Calculated properties

With r2SCAN-D4/SMD//B3LYP-D4, we obtain for the aqueous cleavage of the Si-H bond of SiH-H on an edge of a ten-atom cage cut from silicon and capped with H, as on a (100) face (a cluster model of silicon) by HF2⁻ (3 further explicit waters, etchant at 1 mol/L, associative path) (remark: this method missed its lab check; the change with temperature is unreliable; a structure keeps a stray imaginary mode; the vibrations don't confirm a saddle; B3LYP-D4 and ωB97M-V disagree, so the saddle may be misplaced) a log10 of the per-bond transition state theory rate in s⁻¹ at 80 °C in 1 M etchant of -4.3.